{"compound": "ZnInBr3", "space_group": "P1", "system": "Ag replacing Zn (site 1 of 2), substituted fraction x = 1/6", "method": "PBEsol", "energy of substitution [eV]": 1.66}
{"compound": "L12 GaFe3", "system": "Mo replacing Fe, substituted fraction x = 1/24", "method": "r2SCAN", "N(E) within ~0.4 eV of E_F [states/eV per atom]": 0.548, "spin polarization near E_F [%]": -32.62, "total spin moment per cell [μB]": 57.55, "maximum spin magnetic moment on a single atom [μB]": 2.731}
{"compound": "SnSi5C3Ge3", "space_group": "Pmm2", "system": "neutral C vacancy (site 3 of 3), supercell of 48 atoms", "method": "HSEsol", "N(E) within ~0.4 eV of E_F [states/eV per atom]": 0.113}
{"compound": "In3NiPd(10-10) surface", "space_group": "P-3m1", "system": "7.7 Å thin film", "method": "PBEsol", "surface energy σ [J/m²]": 1.31}
{"compound": "SnGa2I6", "space_group": "R3", "method": "HSE06+D3", "volume per atom [Å³ per atom]": 42.9}
{"compound": "YCu4", "space_group": "I4/mmm", "system": "(001) surface, 4.4 Å film", "method": "r2SCAN", "average distance from each atom to its closest neighbor [Å]": 2.485, "height difference between the highest and lowest nuclei in the film [Å]": 2.595, "shortest interatomic distance d_min [Å]": 2.408}
{"compound": "Mg3SSe2(0 0 1) surface", "space_group": "Immm", "system": "11.4 Å thin film", "method": "r2SCAN+D4", "electron affinity χ [eV]": 3.35}
{"compound": "GaV4C3", "space_group": "P63/mmc", "method": "HSE06", "N(E) within ~0.4 eV of E_F [states/eV per atom]": 0.283}
{"compound": "Pt3Ru3MoTa", "space_group": "P-6m2", "system": "Pd replacing Pt, substituted fraction x = 1/9", "method": "r2SCAN", "cell length a [Å]": 5.545, "lattice parameter c [Å]": 4.415, "avg. dopant–NN distance (12 neighbors) [Å]": 2.750, "lattice volume change on a per-atom basis [%]": -0.115}
{"compound": "BiScO3(0 0 1) surface", "space_group": "P21/c", "system": "3.8 Å thin film", "method": "HISS", "remark": "doubtful: it includes the strain energy of another functional's geometry", "surface energy σ [J/m²]": 0.43}
{"compound": "Cu2NiCo4Ru", "space_group": "Immm", "method": "r2SCAN", "Co–neighbour distance averaged over the 12 closest atoms [Å]": 2.536}
{"compound": "Au2YbSi2", "system": "film, in (100) orientation,, ~11 Å thick", "method": "HSE06", "theoretical electronic band gap [eV]": 0.00}
{"compound": "PdCa3Ba", "space_group": "Pm-3m", "system": "neutral Ca antisite on the Ba site, vs. pure elements, 35 atoms/cell", "method": "r2SCAN", "formation energy [eV]": 0.00}
{"compound": "Ca6Cu2N4SO", "space_group": "I4/mmm", "method": "PBEsol+U", "theoretical electronic band gap [eV]": 0.00}
{"compound": "AgCo4Ta", "space_group": "F-43m", "system": "neutral Ag antisite on the Ta site, supercell of 24 atoms", "method": "optB86b-vdW", "N(E) within ~0.4 eV of E_F [states/eV per atom]": 1.322, "spin polarization near E_F [%]": -54.44, "total spin moment per cell [μB]": 18.58, "maximum spin magnetic moment on a single atom [μB]": 1.309}
{"compound": "VTiSi4", "space_group": "C2/m", "system": "neutral Si vacancy (next to 4 Si, 1 Ti and 3 V), vs. pure elements, 36 atoms/cell", "method": "mBEEF", "remark": "doubtful: it includes the strain energy of another functional's geometry", "formation energy [eV]": 0.19}
{"compound": "Cd2Zn3S5", "space_group": "C2", "system": "(100) surface, 17.6 Å film", "method": "r2SCAN+SOC", "electron affinity χ [eV]": 4.36}
{"compound": "PtNiTa2Si2", "space_group": "P-4m2", "method": "r2SCAN", "N(E) within ~0.4 eV of E_F [states/eV per atom]": 0.829}
{"compound": "Al2InAs3(1 0 0) surface", "space_group": "Pmn21", "system": "6.2 Å thin film", "method": "r2SCAN+D3(BJ)-ATM", "VBM depth below vacuum [eV]": 5.50}
{"compound": "Al4Ga2P3As3", "space_group": "Pmm2", "method": "r2SCAN", "cell length a [Å]": 3.942, "lattice constant b [Å]": 3.942, "lattice parameter c [Å]": 16.70}
{"compound": "Zn3AsBr2I", "space_group": "Pm", "system": "neutral Zn vacancy (next to 1 As, 1 Br and 2 I), 28-atom cell, from the pure elements", "method": "LDA", "formation energy [eV]": 1.45}
{"compound": "ordered InTe0.25Se0.375S0.375", "space_group": "Cm", "system": "free-standing 2D crystal, 1-layer slab", "method": "r2SCAN+D3(BJ)", "average distance from each atom to its closest neighbor [Å]": 2.628, "out-of-plane distance between the outermost atoms [Å]": 5.699, "cell length a [Å]": 4.043, "lattice constant b [Å]": 13.94}
{"compound": "cubic Laves phase Os2Th", "system": "Y replacing Th, 25% Y-doped", "method": "PBEsol", "N(E) within ~0.4 eV of E_F [states/eV per atom]": 0.918}
{"compound": "CuKO2(1 0 0) surface", "space_group": "Cmcm", "system": "4.5 Å thin film", "method": "HSEsol", "electron affinity χ [eV]": 1.57}
{"compound": "Cu7Ni", "space_group": "P2/m", "system": "neutral Ni vacancy, 32-atom simulation cell, Ni-rich chemical potentials", "method": "HSE06", "remark": "doubtful: it includes the strain energy of another functional's geometry", "formation energy [eV]": 0.99}
{"compound": "AuPdPt2Mg4", "space_group": "R-3m", "method": "PBEsol", "lowest optical phonon frequency at Γ (imaginary shown as negative) [cm⁻¹]": 68.24}
{"compound": "Rb2AgCrCl6", "space_group": "Fm-3m", "system": "neutral Ag vacancy, 40-atom cell", "method": "r2SCAN", "average nearest-neighbor outward relaxation at the defect site [Å]": 0.051, "maximum atomic displacement in the host lattice [Å]": 0.290}
{"compound": "Mg3CdZn4O8", "space_group": "P3m1", "system": "neutral Mg vacancy (site 1 of 3), 48-atom cell, from the pure elements", "method": "r2SCAN", "formation energy [eV]": 8.66}
{"compound": "Al2La6NO", "space_group": "Fm-3m", "system": "Si replacing Al, substituted fraction x = 1/8", "method": "BEEF-vdW", "N(E) within ~0.4 eV of E_F [states/eV per atom]": 0.642}
{"compound": "CrMo2TaN2", "space_group": "P4mm", "system": "neutral Cr vacancy, vs. pure elements, 24 atoms/cell", "method": "PBEsol", "formation energy [eV]": 0.95}
{"compound": "Al4CoRh5(1 1 0) surface", "space_group": "P4/mmm", "system": "6.3 Å thin film", "method": "vdW-DF", "work function φ [eV]": 4.63}
{"compound": "NbTlOF4", "space_group": "C2", "system": "Ge replacing Nb, substituted fraction x = 1/4", "method": "r2SCAN", "theoretical maximum bandgap in the neighbourhood of the Fermi energy [eV]": 2.325, "theoretical occupied-unoccupied gap [eV]": 1.446}